First-principles data

At the PBEsol+DMFT level, the (10-10) facet of hexagonal GdPdAl (12.4 Å slab) shows a largest lasting moment of a d shell in the paramagnet of 0.009 μB, a largest instantaneous moment of a d shell of 0.763 μB and a mass enhancement of the quasiparticles of 1.002.
According to DFT-PBEsol, the Fe_Mn defect in monoclinic Cs2MnCl4 (space group #12) (1/4 substitution) has a lattice constant a of 7.127 Å, a lattice constant b of 7.126 Å, a lattice constant c of 9.035 Å, a mean distance from the doped site to its 6 nearest neighbours of 2.470 Å and a change in volume per atom of -0.658 %.
According to DFT-PBEsol, the (110) facet of monoclinic W3Mo2Ge2Si8 (space group #12) (7.8 Å slab) has a surface energy of 2.6 J/m2.
According to DD-PBE0, the P_O defect (site 2 of 5) in triclinic Li4MoO5 (space group #2) (1/20 substitution) (remark: doubtful: differences from other cells or methods may come from unequal k-meshes, smearings or other settings) has a largest spin moment on one atom of 0.491 μB.
At the rVV10 level, the Sb_Te defect (site 2 of 4) in monoclinic WMoS2Te2 (space group #6) (1/8 substitution) shows a calculated widest gap near the Fermi level of 0.293 eV and a calculated gap between filled and empty levels of 0.000 eV.
At the DFT-HSE06 level, the (110) facet of orthorhombic Hf2ZrIrN (space group #63) (6.2 Å slab) (remark: doubtful) shows a density of states within about 0.2 eV of the Fermi level of 0.294 states/eV per atom.
At the HSE06+D3(BJ) level, trigonal Hf2ZrS4Se2 (space group #156) shows a calculated widest gap near the Fermi level of 1.129 eV and a calculated gap between filled and empty levels of 1.129 eV.
At the DFT (LDA) level, the (100) surface of Fe7Si (space group I4/mmm) (9.8 Å film) shows a net moment of 1.8 μB/atom.
At the DFT-PBEsol level, the Rh_Cr defect in C11b Cr2Al (space group #139) (1/18 substitution) shows a density of states within about 0.4 eV of the Fermi level of 0.720 states/eV per atom.
According to DFT-PBEsol, the (11-20) facet of trigonal Ag4CuIn3 (space group #156) (4.6 Å slab) has a calculated band gap of 0.0 eV.
According to DFT-r2SCAN, the neutral O_i defect in trigonal Ba3FeBi2O9 (space group #164) (30 atoms/cell) has a largest shift of a host atom of 0.800 Å.
According to HISS, the (100) surface of Cd4HgSSe4 (space group Imm2) (8.6 Å film) has a calculated band gap of 2.3 eV.
According to DFT-PBEsol, the Si_Al defect in cubic RuCu3Al8 (space group #221) (1/32 substitution) has a density of states within about 0.4 eV of the Fermi level of 0.389 states/eV per atom.
According to DFT-PBEsol, the (100) facet of monoclinic KAgF5 (space group #12) (8.5 Å slab) has a work function of 8.6 eV.
According to DFT-r2SCAN, the Re_Zn defect in chalcopyrite ZnGeAs2 (space group #122) (1/8 substitution) has a lattice constant a of 5.681 Å, a lattice constant c of 11.25 Å, a mean distance from the doped site to its 4 nearest neighbours of 2.371 Å and a change in volume per atom of 0.677 %.
According to DFT (LDA), ZnGePAs (space group Cc) has a volume of 21 Å³/atom.
According to DFT-PBEsol, the (010) facet of monoclinic Ga3AlAs2Sb2 (space group #8) (8.4 Å slab) has a surface energy of 0.6 J/m2.
At the rev-vdW-DF2 level, the (100) facet of tetragonal BeCd2SeTe2 (space group #119) (8.5 Å slab) (remark: doubtful: it includes the strain energy of another functional's geometry) shows a surface energy of 0.4 J/m2.
At the r2SCAN0 level, the As_P defect in hexagonal CaAuP (space group #194) (1/8 substitution) shows a calculated widest gap near the Fermi level of 0.436 eV and a calculated gap between filled and empty levels of 0.436 eV.
According to MACE-MPA-0 (machine-learned potential), tetragonal GaBi2 (space group #139) (remark: without LO-TO splitting) has a top optical phonon of 99 cm-1.
At the DFT-r2SCAN level, a neutral N vacancy (site 3 of 4) in Nb3VN4 (space group P3m1) (32-atom cell, from the pure elements) shows a defect formation energy of 2.6 eV.
At the DFT (LDA) level, a (001) surface slab of Mg2ZnO3 (t_film ≈ 13 Å, surface ∥ parent {100}_cubic) shows an ionization energy of 5.4 eV.
According to DFT-PBEsol, the neutral V_Cd defect (site 1 of 3) in monoclinic Mg2Cd3Zn3S8 (space group #6) (32-atom cell, chemical potentials of the pure elements) (remark: doubtful) has a defect formation energy of 4.0 eV.
According to DFT-HSE06, Cd3ZnSSe3 (space group Pm) has a lattice constant a of 6.902 Å, a lattice constant b of 4.192 Å and a lattice constant c of 7.335 Å.